compound  symmetry  functional  remark  E_mix (ref. Ir₃Ni and Ir₃Ru, both I4/mmm) [meV per atom]
orthorhombic Ir₁₂NiRu₃  Immm, orthorhombic  N12  doubtful: it includes the strain energy of another functional's geometry  4.819